At the DFT (r2SCAN) level, BaZnBe2B2O6F2 (P-3, no. 147) shows a highest phonon frequency of 1381 cm-1, a highest longitudinal phonon frequency at gamma of 1381 cm-1, a mean phonon frequency of 519 cm-1, a Debye temperature of the mean phonon frequency of 996 K, a widest phonon gap of 231 cm-1 and a zero point energy of 96.6 meV/atom.
According to r2SCAN+U, KV(SO4)2 (C2/m) has a highest phonon frequency of 1294 cm-1, a mean phonon frequency of 489 cm-1, a Debye temperature of the mean phonon frequency of 939 K, a widest phonon gap of 208 cm-1, a zero point energy of 91.0 meV/atom and an isochoric specific heat at 298 K of 0.693 J/(g K).